{"compound": "V2Pt3Pd", "space_group": "Cmmm", "system": "(100) surface, 7.7 Å film", "method": "DFT-r2SCAN", "WF [eV]": 5.00}
{"compound": "Ba₂As", "space_group": "Fm3̄m", "system": "V_Ba[0], 24-atom cell", "method": "DFT-PBEsol", "electronic DOS in a window of about ±0.4 eV centered on the Fermi energy [states/eV per atom]": 0.713}
{"compound": "Mo₂Ru₃Si₃Ge₂", "space_group": "P2/m", "method": "r2SCAN+SOC", "electronic DOS in a window of about ±0.4 eV centered on the Fermi energy [states/eV per atom]": 0.592}
{"compound": "TiHf₂NbC₄", "space_group": "P2/m", "system": "Hf_Nb[0], 32-atom cell", "method": "HSE12s", "electronic DOS in a window of about ±0.4 eV centered on the Fermi energy [states/eV per atom]": 0.145}